First-principles data

Within RPBE on r²SCAN geometries, Rh_W substitutional defect in amorphous Ru$_{46}$W$_{28}$N$_{26}$ (averaged over sites) (remark: not checked against measurements; a learned potential made the glass; some hops differ from the host atom's; only 2 sites gave a value; sites were chosen for an easy hop of the host's atom) is found to have a binding energy to a neighbouring W vacancy (positive if they attract) of -0.14 eV and an activation energy of the vacancy hop relative to W's own (barrier difference less binding) of -0.27 eV. Ir_W substitutional defect in amorphous W$_{64}$B$_{20}$N$_{16}$ (averaged over sites) was studied in PBEsol on r²SCAN geometries (remark: not checked against measurements; a learned potential made the glass; sites were chosen for an easy hop of the host's atom), where its binding energy to a neighbouring W vacancy (positive if they attract) equals 0.06 eV, its barrier to hop into a neighbouring W vacancy equals 0.69 eV and its activation energy of the vacancy hop relative to W's own (barrier difference less binding) equals -0.11 eV. Within PBEsol on r²SCAN geometries, Al_W substitutional defect in amorphous WSi$_{2}$ (averaged over sites) (remark: not checked against measurements; a learned potential made the glass; some hops differ from the host atom's; sites were chosen for an easy hop of the host's atom) is found to have a binding energy to a neighbouring W vacancy (positive if they attract) of 0.01 eV and an activation energy of the vacancy hop relative to W's own (barrier difference less binding) of -1.38 eV. B_W substitutional defect in amorphous WN (averaged over sites) was studied in r2SCAN (remark: not checked against measurements; a learned potential made the glass; some hops differ from the host atom's; sites were chosen for an easy hop of the host's atom), where its binding energy to a neighbouring W vacancy (positive if they attract) equals 0.39 eV. Within r2SCAN, Ir_W substitutional defect in amorphous WN (averaged over sites) (remark: not checked against measurements; a learned potential made the glass; some hops differ from the host atom's; only 2 sites gave a value; sites were chosen for an easy hop of the host's atom) is found to have a binding energy to a neighbouring W vacancy (positive if they attract) of 0.24 eV and an activation energy of the vacancy hop relative to W's own (barrier difference less binding) of -0.32 eV. Within RPBE on r²SCAN geometries, Al on W's site in amorphous W36Si14N50 (mean over sites) (remark: not checked against measurements; a learned potential made the glass; only 1 site gave a value; sites were chosen for an easy hop of the host's atom) is found to have a binding energy to a neighbouring W vacancy (positive if they attract) of 0.36 eV and an activation energy of the vacancy hop relative to W's own (barrier difference less binding) of -0.89 eV. Ru_W substitutional defect in amorphous W$_{4}$N (averaged over sites) was studied in PBEsol on r²SCAN geometries (remark: not checked against measurements; a learned potential made the glass; sites were chosen for an easy hop of the host's atom), where its binding energy to a neighbouring W vacancy (positive if they attract) equals -0.10 eV, its barrier to hop into a neighbouring W vacancy equals 0.69 eV and its activation energy of the vacancy hop relative to W's own (barrier difference less binding) equals 0.12 eV. Within PBEsol on r²SCAN geometries, Rh_W substitutional defect in amorphous W$_{4}$N (averaged over sites) (remark: not checked against measurements; a learned potential made the glass; some hops differ from the host atom's; sites were chosen for an easy hop of the host's atom) is found to have a binding energy to a neighbouring W vacancy (positive if they attract) of 0.07 eV and an activation energy of the vacancy hop relative to W's own (barrier difference less binding) of -0.14 eV. Within r2SCAN, Cu on W's site in amorphous WSi2 (mean over sites) (remark: not checked against measurements; a learned potential made the glass; some hops differ from the host atom's; sites were chosen for an easy hop of the host's atom) is found to have a binding energy to a neighbouring W vacancy (positive if they attract) of 0.34 eV and an activation energy of the vacancy hop relative to W's own (barrier difference less binding) of -1.72 eV. Within PBEsol on r²SCAN geometries, Ag_W substitutional defect in amorphous Ta$_{40}$W$_{35}$Si$_{25}$ (averaged over sites) (remark: not checked against measurements; a learned potential made the glass; only 1 site gave a value; sites were chosen for an easy hop of the host's atom) is found to have a binding energy to a neighbouring W vacancy (positive if they attract) of 0.20 eV, a barrier to hop into a neighbouring W vacancy of 1.95 eV and an activation energy of the vacancy hop relative to W's own (barrier difference less binding) of -0.98 eV. Ir on W's site in amorphous Ta40W35Si25 (mean over sites) was studied in PBEsol on r²SCAN geometries (remark: not checked against measurements; a learned potential made the glass; only 2 sites gave a value; sites were chosen for an easy hop of the host's atom), where its binding energy to a neighbouring W vacancy (positive if they attract) equals 0.20 eV, its barrier to hop into a neighbouring W vacancy equals 1.32 eV and its activation energy of the vacancy hop relative to W's own (barrier difference less binding) equals -0.37 eV. Within RPBE on r²SCAN geometries, Mo_W substitutional defect in amorphous WSi$_{2}$ (averaged over sites) (remark: not checked against measurements; a learned potential made the glass; sites were chosen for an easy hop of the host's atom) is found to have a binding energy to a neighbouring W vacancy (positive if they attract) of 0.02 eV, a barrier to hop into a neighbouring W vacancy of 2.09 eV and an activation energy of the vacancy hop relative to W's own (barrier difference less binding) of -0.16 eV. Within RPBE on r²SCAN geometries, Cu_W substitutional defect in amorphous W$_{2}$N (averaged over sites) (remark: not checked against measurements; a learned potential made the glass; sites were chosen for an easy hop of the host's atom) is found to have a binding energy to a neighbouring W vacancy (positive if they attract) of -0.10 eV. Within RPBE on r²SCAN geometries, Mo_W substitutional defect in amorphous W$_{39}$Si$_{23}$N$_{38}$ (averaged over sites) (remark: not checked against measurements; a learned potential made the glass; sites were chosen for an easy hop of the host's atom) is found to have a binding energy to a neighbouring W vacancy (positive if they attract) of -0.04 eV, a barrier to hop into a neighbouring W vacancy of 1.14 eV and an activation energy of the vacancy hop relative to W's own (barrier difference less binding) of -0.11 eV. Within r2SCAN, Sn_W substitutional defect in amorphous WN (averaged over sites) (remark: not checked against measurements; a learned potential made the glass; only 2 sites gave a value; sites were chosen for an easy hop of the host's atom) is found to have a binding energy to a neighbouring W vacancy (positive if they attract) of 0.53 eV and an activation energy of the vacancy hop relative to W's own (barrier difference less binding) of -1.40 eV. Within r2SCAN, Au_W substitutional defect in amorphous W$_{2}$N (averaged over sites) (remark: not checked against measurements; a learned potential made the glass; sites were chosen for an easy hop of the host's atom) is found to have a binding energy to a neighbouring W vacancy (positive if they attract) of 0.12 eV.